According to r²SCAN+rVV10, ordered CuTe0.25S0.75 (R-3m) has a largest plasma energy ħω_p along any direction of 4.64 eV and a difference between the maximum and minimum plasma frequencies of 3.39 eV.
According to r2SCAN, Ba2Nb2O5 (P4/mmm) has a formation energy from the elements of -2.8 eV/atom.
According to r²SCAN, without spin-orbit coupling, averaged at 300 K, Ca3GeSe2S2 (Cm) has an average hole effective mass of 0.25 m₀.
According to PBE, LiSbS2 (R-3m) has a hole effective mass in the heaviest direction of 1.10 m₀, a valence-band DOS effective mass of 2.46 m₀, an energy separation to the next band at the valence band maximum of 1.47 eV, a smallest energy separation to the next band among states near the valence band maximum of 1.31 eV and a maximum electron or hole effective mass over all directions of 3.61 m₀.